{"compound": "HfZrO4", "space_group": "Pc", "system": "Co on Hf's site, polar orthorhombic phase, Hf and Zr in alternate (001) planes, charge -2, spin 3/2, about C1 symmetry, nucleus: Zr with 7 O at 1.98 to 2.29 Å, 3.6 Å from the atom with the most spin", "method": "r2SCAN on HSE06 geometries", "remark": "not checked against measurements; the sign means little, as η is near 1", "quadrupole coupling eQVzz/h of ⁹¹Zr [MHz]": -27.7}
{"compound": "baddeleyite (zirconium oxide)", "system": "aluminum–hydrogen complex (Al(Zr)–Hᵢ), charge -1, spin 1/2, about C1 symmetry, nucleus: Zr with 7 O at 2.08 to 2.41 Å, with the most spin", "method": "r2SCAN on HSE06 geometries", "remark": "not checked against measurements; this charge is never the stable one", "quadrupole coupling eQVzz/h of ⁹¹Zr [MHz]": -32.9}
{"compound": "alpha-quartz silicon(IV) oxide", "system": "zirconium–oxygen complex (Zr(Si)–Oᵢ), charge +1, spin 1/2, about C1 symmetry, nucleus: Zr with 6 O at 1.89 to 2.52 Å, part of the defect, 2.32 Å from the atom with the most spin", "method": "DD-PBE0 on HSE06 geometries", "quadrupole coupling eQVzz/h of ⁹¹Zr [MHz]": -67.2, "net spin on the atom (in its Voronoi cell) [electrons]": -0.005}